{"compound": "La3YS6", "space_group": "R-3", "system": "temp. 600 K", "method": "r2SCAN+rVV10", "κL,a [W m-1 K-1]": 2.0, "LTC along the b-axis [W m-1 K-1]": 2.0, "κL along c [W m-1 K-1]": 1.6}
{"compound": "GaTe (gallium telluride)", "space_group": "R-3m", "system": "temp. 600 K", "method": "r2SCAN+rVV10", "κL,a [W m-1 K-1]": 6.1, "LTC along the b-axis [W m-1 K-1]": 6.1, "κL along c [W m-1 K-1]": 0.75}
{"compound": "Ba3Sr9Al4O16F4", "space_group": "P422", "system": "temp. 300 K", "method": "DFT-r2SCAN", "κL,a [W m-1 K-1]": 2.1, "LTC along the b-axis [W m-1 K-1]": 2.1, "κL along c [W m-1 K-1]": 1.9}
{"compound": "MnZrF6 (manganese hexafluorozirconate)", "space_group": "R-3", "system": "temp. 300 K", "method": "r2SCAN+U", "κL,a [W m-1 K-1]": 1.5, "LTC along the b-axis [W m-1 K-1]": 1.5, "κL along c [W m-1 K-1]": 1.6}
{"compound": "Cs3SbS4 (cesium tetrathioantimonate)", "space_group": "Pnma", "system": "temp. 300 K", "method": "r2SCAN+rVV10", "lattice component of thermal conductivity (κl) [W m-1 K-1]": 0.29, "lattice thermal conductivity κl in the absence of isotopic disorder [W m-1 K-1]": 0.29, "phonon thermal conductivity κph in grains of size 100 nm [W m-1 K-1]": 0.27, "lattice thermal diffusivity [mm²/s]": 0.26, "heat capacity at constant volume (Cv) [MJ/(m³ K)]": 1.09, "anharmonic linewidth/frequency (heat-capacity-weighted, %)": 7.0}
{"compound": "inverse spinel zinc orthostannate", "space_group": "Imma", "system": "temp. 300 K", "method": "DFT-r2SCAN", "κL,a [W m-1 K-1]": 12, "LTC along the b-axis [W m-1 K-1]": 15, "κL along c [W m-1 K-1]": 11}
{"compound": "Y2NBr2Cl", "space_group": "C2/m", "system": "temp. 600 K", "method": "r2SCAN+rVV10", "lattice component of thermal conductivity (κl) [W m-1 K-1]": 1.9, "lattice thermal conductivity κl in the absence of isotopic disorder [W m-1 K-1]": 1.9, "phonon thermal conductivity κph in grains of size 100 nm [W m-1 K-1]": 1.6, "lattice thermal diffusivity [mm²/s]": 1.1, "heat capacity at constant volume (Cv) [MJ/(m³ K)]": 1.70, "anharmonic linewidth/frequency (heat-capacity-weighted, %)": 3.3}
{"compound": "GdMn2O5", "space_group": "Pbam", "system": "temp. 600 K", "method": "r2SCAN+U", "κL,a [W m-1 K-1]": 4.3, "LTC along the b-axis [W m-1 K-1]": 5.5, "κL along c [W m-1 K-1]": 6.5}